Calculated properties

crystal, symmetry, case, theory, remark, result, experiment
rhombohedral potassium niobium oxide, R3m, -, r2SCAN, -, unit-cell parameter a 5.680 Å; cell length c 6.986 Å, -
Mo1 Nb4 S1 Se9, R3m, "Sb(Se) center (site 8 of 9), doped with 3.7% antimony", rVV10, -, unit-cell parameter a 3.457 Å; cell length c 96.72 Å; mean dopant–neighbour distance over the 3 closest atoms 2.979 Å; change in average atomic volume 0.305 %, -
Co1 Ir1 Si1, P4/nmm, -, r2SCAN, -, unit-cell parameter a 3.537 Å; cell length c 5.833 Å, -
Ba1 O1 Sr2, Fd-3m, "La(Sr) center, 1 of 16 replaced", r2SCAN, -, unit-cell parameter a 11.16 Å; mean dopant–neighbour distance over the 2 closest atoms 2.262 Å; change in average atomic volume 0.708 %, -
Pt2 Ti3 Zn1, Pmma, -, PBEsol, -, unit-cell parameter a 13.47 Å; unit cell dimension b 2.802 Å; cell length c 4.737 Å, -
palladium phosphide sulfide (PdPS), P2₁3, -, PBEsol, -, unit-cell parameter a 5.788 Å; calculated density 5.806 g/cm3; mean NN distance 2.212 Å; minimum interatomic distance 2.123 Å, "PdPS (Pbcn): density = 5.23 g/cm³ (single crystal, from lattice constants, X-ray diffraction)"
strontium phosphide (Sr₃P₂), P-3m1, -, PBEsol, -, unit-cell parameter a 5.091 Å; cell length c 6.586 Å; calculated density 3.649 g/cm3; mean NN distance 3.060 Å; average bond length from P to its 8 closest atoms 3.176 Å, Sr3P2 (phase not stated): density = 2.68 g/cm³
Ge3 Ni4 Si1 Ti4, Pm, -, r2SCAN, -, unit-cell parameter a 6.208 Å; unit cell dimension b 3.700 Å; cell length c 7.065 Å, -
C3 Ge1 Si4, Pmm2, "N(C) center (site 2 of 2), doped with 16.7% nitrogen", r2SCAN, -, unit-cell parameter a 3.061 Å; unit cell dimension b 7.150 Å; cell length c 4.519 Å; mean dopant–neighbour distance over the 4 closest atoms 1.998 Å; change in average atomic volume 0.479 %, -
Ba1 F8 Fe2, C2, -, PBEsol, -, unit-cell parameter a 13.77 Å; unit cell dimension b 4.673 Å; cell length c 4.746 Å, -
Al1 H1 O5 S1, C2/c, "Ge(Al) center, 1 of 4 replaced", r2SCAN, -, unit-cell parameter a 7.248 Å; unit cell dimension b 7.086 Å; cell length c 7.118 Å; mean dopant–neighbour distance over the 6 closest atoms 2.067 Å; change in average atomic volume 3.488 %, -
Ba1 Ca1 Mn1 Te3, Cmcm, "Sb(Te) center (6-fold site), 1 of 18 replaced", r2SCAN, not the ground state, unit-cell parameter a 4.589 Å; unit cell dimension b 15.16 Å; cell length c 11.80 Å; mean dopant–neighbour distance over the 6 closest atoms 3.125 Å; change in average atomic volume -0.394 %, -
delta-Al₃Ni₂, -, "Li(Ni) center, 1 of 12 replaced", r2SCAN, -, unit-cell parameter a 4.012 Å; cell length c 4.899 Å; mean dopant–neighbour distance over the 11 closest atoms 2.574 Å; change in average atomic volume 1.079 %, -
ε-dititanium nitride, P4₂/mnm, "vanadium atom occupying a Ti lattice site, doped with 6.25% vanadium", r2SCAN, -, unit-cell parameter a 4.919 Å; cell length c 3.013 Å; mean dopant–neighbour distance over the 3 closest atoms 2.027 Å; change in average atomic volume -0.975 %, -
Cr5 Se8 Tl1, P-1, "vanadium atom occupying a Cr lattice site (site 1 of 3), 1 of 10 replaced", r2SCAN, -, unit-cell parameter a 3.666 Å; unit cell dimension b 9.122 Å; cell length c 9.709 Å; mean dopant–neighbour distance over the 6 closest atoms 2.543 Å; change in average atomic volume 0.926 %, -
Hf1 N3 Sc2, P-3m1, -, r2SCAN, -, unit-cell parameter a 3.186 Å; cell length c 7.807 Å, -